AgSeO3Cl (P-1, no. 2); r2SCAN+rVV10; atomic volume 17.0 Å³/atom
Ti2AlO5 (Cmcm, no. 63); r2SCAN+rVV10 (remark: the magnetic order is undecided); maximum atomic magnetic moment μ_max 0.33 μ_B; saturation magnetic polarisation J_s 0.14 T; magnetic energy difference ΔE = E_other − E_FM (lowest-energy other order) 4 meV per magnetic atom
rock-salt InP (Fm-3m); r2SCAN meta-GGA; crystallographic density D_x 5.84 g/cm^3; signed distance to the hull of all other phases (positive above) 277 meV/atom; cohesive energy per atom 2.99 eV/atom; DOS at E_F 0.56 per eV per atom [experiment: InP (F-43m): cohesive energy = 3.48 eV per atom; InP (cubic -43m, F-43m): density = 4787 kg/m³, or 4.787 g/cm³]
VNi5Cu2 (I4/mmm), (114) surface, no spin; RPBE; surface energy per unit area 1.71 J m-2
Zr5Ti7O24 (Pc), start: r²SCAN; GW (G0W0@r2SCAN); calculated E_g 5.04 eV
VCo2Te2 (Pnma, no. 62); r2SCAN+rVV10; E_exf per unit area 24.42 meV/Å^2
CoCs2SiO4 (Cmc2_1, no. 36); r2SCAN+U; net magnetization 0.00 μB/atom
Ga7AsSe20 (Cm); rev-vdW-DF2; crystallographic density D_x 5.02 g/cm^3; signed distance to the hull of all other phases (positive above) 41 meV/atom
Bi5Ba5O13 (C2, no. 5); HSE06 hybrid DFT; calculated E_g 0.99 eV
HfMoN (P4/nmm), (110) surface, slab: large; RPBE; RPBE ΔE_ads(*H) -0.663 eV
ZnCo2Hf2 (Immm, no. 71), (013) surface; r2SCAN meta-GGA; surface energy per unit area 2.16 J m-2
Bi2(SeO3)3 (P21/c); HSE06 hybrid DFT; calculated E_g 4.79 eV